Simulation summary

We ran DFT-PBEsol on neutral arsenic on the phosphorus site in In2GaPAs2 (No. 156) (24-atom host supercell, chemical potentials taken from the elemental phases) and found that its formation energy is -0.08 eV. When MoGeSi (No. 31) is calculated with MACE-MPA-0 (machine-learned potential), the min. optical phonon freq. at Γ (imag. as negative) is 115.5 1/cm. When AuCu2AsSe4 (No. 111) is calculated with PBE+D4, the theoretical band gap is 0.00 eV. We ran DFT (LDA) on the (100) surface of B3N2As (C2/m) (5.4 Å film) and found that its near-Fermi-level density of states (DOS, window half-width ≈ 0.2 eV) is 0.089 states/eV per atom. When a neutral zirconium monovacancy (6-fold site) in Zr3Ge3N8 (No. 166) (28-atom host supercell) is calculated with DFT-PBEsol, the average outward relaxation of the first-neighbor shell around the defect is 0.069 Å and the largest displacement of a host atom is 0.082 Å. We ran DFT-r2SCAN on RuNiPtAl3 (No. 12) and found that its atomic volume is 13.1 Å3/atom. We ran PBE+D4 on substitutional calcium on the barium site in Ba3N (No. 193) (with 5.56% calcium) and found that its near-Fermi-level density of states (DOS, window half-width ≈ 0.4 eV) is 0.879 states/eV per atom. We ran DFT-PBE on a (001) slab of rutile hafnia (No. 136) (d_slab = 4.8 Å) and found that its E_vac − E_CBM is 2.28 eV. Experiment gives HfO2 (phase not stated) an electron affinity of 2.7 eV. When In2BAs3 (No. 156) is calculated with MACE-MPA-0 (machine-learned potential), the formation enthalpy is 0.15 eV/atom. We ran HSE06@PBE on a sheet of HfSSe (C2/m) (3 layers) and found that its theoretical smallest valence-to-conduction band gap at the same k-point is 1.500 eV. When InBiPCl (No. 160) is calculated with PBE+D3(BJ), the formation enthalpy is -0.37 eV/atom. When Ga5P2As2Sb (No. 119) is calculated with DFT-PBEsol, the cell parameter a is 4.008 Å, the c is 28.23 Å, the volumetric mass density is 4.996 g/cm^3, the mean NN distance is 2.434 Å and the shortest interatomic distance is 2.392 Å.